DFT results

tetragonal In2AlTe4 (I-4) was studied in DFT-r2SCAN, where its formation energy equals -0.4 eV per atom.

orthorhombic Pd2CuSn (Pmmn) was studied in MS0 (remark: doubtful: it includes the strain energy of another functional's geometry), where its formation energy equals -0.5 eV per atom.

In3Ga4N4As3 (R3m) was studied in DFT-PBEsol, where its formation energy equals 0.0 eV per atom.

Within DFT-HSE06, orthorhombic Ti4CdAg (Pmmn) is found to have a formation energy of -0.1 eV per atom.

Ca3RuS6 (R-3c) was studied in DFT-r2SCAN, where its formation energy equals -1.3 eV per atom.

C10H10Cl2N2Pd (C2/m) was studied in rVV10, where its formation energy equals -0.2 eV per atom.

rhombohedral PbReF6 (R-3) was studied in SevenNet-l3i5 (machine-learned potential), where its formation energy equals -2.2 eV per atom.

Within GAM, tetragonal Ba2CuO2Cl2 (I4/mmm) (remark: doubtful: it includes the strain energy of another functional's geometry) is found to have a formation energy of -1.8 eV per atom.

orthorhombic BaCu2O3 (Cmmm) was studied in DFT-r2SCAN (remark: doubtful: it includes the strain energy of another functional's geometry), where its formation energy equals -1.4 eV per atom.

Within DFT-HSE06, tetragonal In4C2SSe (I-4) is found to have a formation energy of 0.1 eV per atom.

Within DFT-PBEsol, Sc2IrRuCo4C2 (I4/mmm) is found to have a formation energy of -0.4 eV per atom.

orthorhombic Cu5Al6 (Immm) was studied in r²SCAN+rVV10, where its formation energy equals -0.2 eV per atom.

Hf3Fe2Cu (P4/mmm) was studied in DFT (LDA) (remark: doubtful: it includes the strain energy of another functional's geometry), where its formation energy equals -0.3 eV per atom.

Within r²SCAN+SOC, monoclinic Sc6Bi2SbTe3 (C2/m) (remark: doubtful: it includes the strain energy of another functional's geometry) is found to have a formation energy of -1.1 eV per atom.

Within DFT-PBEsol, tetragonal HfTiZr4Si4 (P4/m) is found to have a formation energy of -0.9 eV per atom.

orthorhombic Ni5Si (Pmmn) (spins ferromagnetic) was studied in DFT-r2SCAN (remark: doubtful: it includes the strain energy of another functional's geometry), where its formation energy equals -0.2 eV per atom.